Simulation summary

We ran DFT-r2SCAN on a defect pair of Hf-site Ti and a N interstitial defect (Ti_Hf–N_i) in monoclinic HfO2 (N↑ − N↓ equivalent to 0 μB at q = -1 and 1 μB at q = -2, higher-lying local minimum at q = -2) (remark: one charge is never the lowest (negative U); such values missed their lab check) and found that its energy released on relaxing charge state -1 from the equilibrium geometry of charge state -2 to its own is 0.97 eV and its energy released on relaxing charge state -2 from the equilibrium geometry of charge state -1 to its own is 0.89 eV.
When a defect pair of a C-on-Si antisite and Si-site P (C_Si–P_Si) in 4H-SiC [P63mc, #186] (both defects at cubic (k) sites of the Si sublattice, net magnetic moment 0 μB when the charge is +1 and 1 μB when it is 0) is calculated with DFT-r2SCAN (remark: one charge is never the lowest (negative U); from an extrapolated curve; such values missed their lab check), the energy released on relaxing charge state 0 from the equilibrium geometry of charge state +1 to its own is 0.99 eV and the Huang–Rhys factor for lattice relaxation after the charge-state change +1 → 0, evaluated in charge state 0 is 21.
When a defect pair of Ga-site Be and Ga-site Ca (Be_Ga–Ca_Ga) in wurtzite GaN [P63mc, #186] (μ_tot(q = 0) = 0 μB, μ_tot(q = -1) = 1 μB) is calculated with DD-r2SCAN (remark: from an extrapolated curve; such values missed their lab check), the energy released on relaxing charge state 0 from the equilibrium geometry of charge state -1 to its own is 1.43 eV and the energy released on relaxing charge state -1 from the equilibrium geometry of charge state 0 to its own is 3.70 eV.
When N-site As (As_N) in 2H-AlN (μ_tot(q = +2) = 2 μB, μ_tot(q = +1) = 1 μB) is calculated with HISS (remark: the spin is unsure; such values missed their lab check), the energy released on relaxing charge state +2 from the equilibrium geometry of charge state +1 to its own is 0.71 eV, the Huang–Rhys factor for lattice relaxation after the charge-state change +1 → +2, evaluated in charge state +2 is 14, the effective vibrational quantum ħΩ at charge +2 along the generalized coordinate Q between charge states +2 and +1 is 43 meV, the energy released on relaxing charge state +1 from the equilibrium geometry of charge state +2 to its own is 0.79 eV, the Huang–Rhys factor for lattice relaxation after the charge-state change +2 → +1, evaluated in charge state +1 is 15 and the effective vibrational quantum ħΩ at charge +1 along the generalized coordinate Q between charge states +2 and +1 is 45 meV.
We ran HISS on a defect pair of a Ga vacancy and a H interstitial defect (V_Ga–H_i) in β-Ga2O3 (Ga sublattice position coordinated by 4 O atoms, mean separation 1.84 Å, total spin magnetization 2 μB (charge state 0), 1 μB (charge state -1), metastable state of the 0 defect) (remark: one charge is never the lowest (negative U); the spin is unsure; such values missed their lab check) and found that its energy released on relaxing charge state 0 from the equilibrium geometry of charge state -1 to its own is 1.34 eV, its Huang–Rhys factor for lattice relaxation after the charge-state change -1 → 0, evaluated in charge state 0 is 34, its effective vibrational quantum ħΩ at charge 0 along the generalized coordinate Q between charge states 0 and -1 is 35 meV, its energy released on relaxing charge state -1 from the equilibrium geometry of charge state 0 to its own is 1.63 eV, its Huang–Rhys factor for lattice relaxation after the charge-state change 0 → -1, evaluated in charge state -1 is 38 and its effective vibrational quantum ħΩ at charge -1 along the generalized coordinate Q between charge states 0 and -1 is 39 meV.
When a substitutional Nb impurity (Nb_C) in cubic diamond (C) (μ_tot(q = 0) = 1 μB, μ_tot(q = -1) = 2 μB) is calculated with DFT-r2SCAN (remark: such values missed their lab check), the energy released on relaxing charge state 0 from the equilibrium geometry of charge state -1 to its own is 0.05 eV, the Huang–Rhys factor for lattice relaxation after the charge-state change -1 → 0, evaluated in charge state 0 is 0.65, the effective vibrational quantum ħΩ at charge 0 along the generalized coordinate Q between charge states 0 and -1 is 70 meV, the energy released on relaxing charge state -1 from the equilibrium geometry of charge state 0 to its own is 0.05 eV, the Huang–Rhys factor for lattice relaxation after the charge-state change 0 → -1, evaluated in charge state -1 is 0.69 and the effective vibrational quantum ħΩ at charge -1 along the generalized coordinate Q between charge states 0 and -1 is 75 meV.
When O-site C (C_O) in bixbyite In2O3 (μ_tot(q = +6) = 0 μB, μ_tot(q = +5) = 1 μB) is calculated with DD-r2SCAN (remark: it has rearranged away from the named sites; one charge is never the lowest (negative U); an unsure charge correction; such values missed their lab check), the energy released on relaxing charge state +6 from the equilibrium geometry of charge state +5 to its own is 0.84 eV, the Huang–Rhys factor for lattice relaxation after the charge-state change +5 → +6, evaluated in charge state +6 is 32, the effective vibrational quantum ħΩ at charge +6 along the generalized coordinate Q between charge states +6 and +5 is 22 meV and the effective vibrational quantum ħΩ at charge +5 along the generalized coordinate Q between charge states +6 and +5 is 18 meV.
When Au on Si's site next to interstitial O in diamond cubic Si [Fd-3m] (net spin 1 μB at charge 0 and 0 μB at charge -1) is calculated with DFT-r2SCAN (remark: such values missed their lab check), the energy released on relaxing charge state 0 from the equilibrium geometry of charge state -1 to its own is 0.11 eV, the Huang–Rhys factor for lattice relaxation after the charge-state change -1 → 0, evaluated in charge state 0 is 5.8, the effective vibrational quantum ħΩ at charge 0 along the generalized coordinate Q between charge states 0 and -1 is 18 meV, the energy released on relaxing charge state -1 from the equilibrium geometry of charge state 0 to its own is 0.10 eV, the Huang–Rhys factor for lattice relaxation after the charge-state change 0 → -1, evaluated in charge state -1 is 5.8 and the effective vibrational quantum ħΩ at charge -1 along the generalized coordinate Q between charge states 0 and -1 is 18 meV.
When Hf-site Sb (Sb_Hf) in ordered Hf0.5Zr0.5O2 [Pc, #7] (μ_tot(q = -4) = 1 μB, μ_tot(q = -5) = 0 μB) is calculated with DFT-HSE06 (remark: one charge is never the lowest (negative U); the same atoms are lower as another defect; an unsure charge correction; such values missed their lab check), the energy released on relaxing charge state -4 from the equilibrium geometry of charge state -5 to its own is 1.26 eV, the Huang–Rhys factor for lattice relaxation after the charge-state change -5 → -4, evaluated in charge state -4 is 49, the effective vibrational quantum ħΩ at charge -4 along the generalized coordinate Q between charge states -4 and -5 is 21 meV, the energy released on relaxing charge state -5 from the equilibrium geometry of charge state -4 to its own is 1.11 eV, the Huang–Rhys factor for lattice relaxation after the charge-state change -4 → -5, evaluated in charge state -5 is 38 and the effective vibrational quantum ħΩ at charge -5 along the generalized coordinate Q between charge states -4 and -5 is 24 meV.